* HgZn5S6 (P3m1, No. 156): r2SCAN lattice parameter along the a axis 3.856 angstrom, lattice constant c 19.14 angstrom
* LaY3Ag2 (P4/mmm): PBEsol lattice parameter along the a axis 3.582 angstrom, lattice constant c 12.28 angstrom, theoretical density 6.548 g/cm3, mean distance to the closest neighbouring atom 3.173 angstrom, mean bond length at the Ag site for 8-fold coordination 3.099 angstrom
* MoSi2-type Au2Al (I4/mmm), Co substituting for Al, 1 in 9: r2SCAN lattice parameter along the a axis 3.300 angstrom, lattice constant c 8.981 angstrom, ⟨d⟩ from the doped site to its 14 NNs 2.923 angstrom, relative change in mean atomic volume -0.444 %
* ordered Hf0.5Ti0.5N (P-3m1, No. 164), Hf-site Ta (site 2 of 2), 16.7% Ta substitution: r2SCAN lattice parameter along the a axis 3.096 angstrom, lattice constant c 15.14 angstrom, ⟨d⟩ from the doped site to its 6 NNs 2.224 angstrom, relative change in mean atomic volume -0.674 %
* InGaSTe (P-6m2, No. 187), Te-site As, 1 out of 8: r2SCAN+D3(BJ) lattice parameter along the a axis 3.895 angstrom, lattice constant c 16.87 angstrom, ⟨d⟩ from the doped site to its 3 NNs 2.576 angstrom, relative change in mean atomic volume -2.118 %
* Ti5Nb2Au (I4/mmm, No. 139), Ti-site Zr (next to 8 Ti), 1 out of 20: r2SCAN lattice parameter along the a axis 6.462 angstrom, lattice constant c 6.534 angstrom, ⟨d⟩ from the doped site to its 8 NNs 2.855 angstrom, relative change in mean atomic volume 0.838 %
* YSc4CuS8 (R3m), As substituting for S (next to 1 Cu and 3 Sc), 1 in 16: r2SCAN lattice parameter along the a axis 7.502 angstrom, lattice constant c 18.96 angstrom, ⟨d⟩ from the doped site to its 4 NNs 2.629 angstrom, relative change in mean atomic volume 0.726 %
* chalcopyrite MgGeP2, Ge-site Au, 1 out of 8: r2SCAN lattice parameter along the a axis 5.775 angstrom, lattice constant c 10.63 angstrom, ⟨d⟩ from the doped site to its 4 NNs 2.405 angstrom, relative change in mean atomic volume 0.440 %
* CaMg6La (P-6m2, No. 187), Mg-site Ag (site 1 of 2), 1 out of 36: r2SCAN (remark: doubtful: the cells may differ in a second way, such as a distortion that only some of them made, so their differences needn't come from the stated change) lattice parameter along the a axis 7.023 angstrom, lattice constant c 5.145 angstrom, ⟨d⟩ from the doped site to its 12 NNs 3.368 angstrom, relative change in mean atomic volume -0.546 %
* Y6TaO12 (R-3), S substituting for O (next to 4 Y), 4.17% S: r2SCAN lattice parameter along the a axis 9.835 angstrom, lattice constant c 9.373 angstrom, relative change in mean atomic volume 2.478 %
* In3Ga2P4As (I-4m2, No. 119): r2SCAN lattice parameter along the a axis 4.061 angstrom, lattice constant c 29.04 angstrom
* AgInTe2 (P-4m2, No. 115): r2SCAN lattice parameter along the a axis 4.543 angstrom, lattice constant c 6.595 angstrom
* K2VBr6 (Fm-3m, No. 225): r2SCAN lattice parameter along the a axis 10.32 angstrom, theoretical density 3.681 g/cm3, mean distance to the closest neighbouring atom 2.740 angstrom, closest atom–atom distance 2.481 angstrom
* TaNb7P8 (Cmm2), O substituting for P (site 3 of 5), 6.25% O: r2SCAN lattice parameter along the a axis 6.610 angstrom, cell parameter along the b axis 6.650 angstrom, lattice constant c 11.40 angstrom, ⟨d⟩ from the doped site to its 6 NNs 2.457 angstrom, relative change in mean atomic volume -1.689 %
* TiAl3-type TaPd3, Pd-site Ca (site 2 of 2), 1 out of 27: r2SCAN lattice parameter along the a axis 3.903 angstrom, lattice constant c 8.126 angstrom, ⟨d⟩ from the doped site to its 12 NNs 2.870 angstrom, relative change in mean atomic volume 1.924 %
* Ru5NiAl6 (P4/mmm, No. 123), Ru-site Pd (site 2 of 3), 1 out of 20: r2SCAN lattice parameter along the a axis 2.980 angstrom, lattice constant c 17.65 angstrom, ⟨d⟩ from the doped site to its 8 NNs 2.630 angstrom, relative change in mean atomic volume 0.152 %
* HfTa2Mn3 (P4/mmm, No. 123): r2SCAN lattice parameter along the a axis 3.071 angstrom, lattice constant c 9.260 angstrom, theoretical density 13.41 g/cm3, mean distance to the closest neighbouring atom 2.640 angstrom, closest atom–atom distance 2.615 angstrom
* ZrPtS3Te (P3m1, No. 156): r2SCAN+D3(BJ) lattice parameter along the a axis 3.718 angstrom, lattice constant c 11.44 angstrom, theoretical density 6.184 g/cm3, mean distance to the closest neighbouring atom 2.541 angstrom, mean bond length at the Te site for 3-fold coordination 2.600 angstrom
* Sr2ZrGeO6 (Fm-3m), Sn substituting for Ge, 1 in 4: r2SCAN lattice parameter along the a axis 8.001 angstrom, ⟨d⟩ from the doped site to its 6 NNs 1.995 angstrom, relative change in mean atomic volume 2.916 %
* TmSeO3Cl (Pnma): PBEsol lattice parameter along the a axis 7.110 angstrom, cell parameter along the b axis 6.892 angstrom, lattice constant c 8.702 angstrom, theoretical density 5.162 g/cm3, mean distance to the closest neighbouring atom 1.947 angstrom, closest atom–atom distance 1.686 angstrom
* YSc2Al (P4mm, No. 99): r2SCAN lattice parameter along the a axis 3.376 angstrom, lattice constant c 8.551 angstrom
* FeCo2Pt (P4/mmm, No. 123): PBEsol lattice parameter along the a axis 3.631 angstrom, lattice constant c 3.625 angstrom
* TiAuAl2 (P4/mmm, No. 123), Ti-site Zr, 25% Zr substitution: r2SCAN lattice parameter along the a axis 4.088 angstrom, lattice constant c 3.863 angstrom, ⟨d⟩ from the doped site to its 12 NNs 2.881 angstrom, relative change in mean atomic volume 2.747 %
* ilmenite-type LiNbO3 (R-3), B substituting for Li, 12.5% B: HSE06 lattice parameter along the a axis 5.186 angstrom, lattice constant c 14.50 angstrom, ⟨d⟩ from the doped site to its 6 NNs 2.165 angstrom, relative change in mean atomic volume 1.009 %